DFT results

GeN2 (space group Pa-3), on the lattice of SiN2 by PET-OMAD-S (machine-learned potential) => minimum optical phonon frequency ω_min at the Γ point (imaginary modes negative) 245.6 cm⁻¹